Si2GeO6 (C2), -0.75% uniaxial strain along [100]; PBE (remark: doubtful); minimum distance from Ge to its nearest neighbors: 1.751 Å; first-shell Ge bond distance (max.): 1.754 Å